a mean-field microkinetic model on optB88-vdW//rev-vdW-DF2 (worse than guessing on published processes) predicts that TiSi2 grown by thermal ALD on Si/Ti-terminated C54 TiSi2(131) (axes a < b < c) with a Ti(CH3CH(CH3)O)4 → Si2H6 cycle (doses: 10 Pa for 2 s then 100 Pa for 10 s, with 5 s purges) (remark: this model missed its lab check; growth from the precursor alone may be false; the model has no sink for the precursor's carbon, so any that stays limits growth; saturation is unsure, as dense layers rebuild the surface; no growth of TiSi2, with solid SiC favoured; that may be false, as this functional puts deposition too far uphill) has a net Si loading per cycle at T = 400 °C of 0.00 atoms/nm² and a net Ti loading per cycle at T = 400 °C of 0.00 atoms/nm².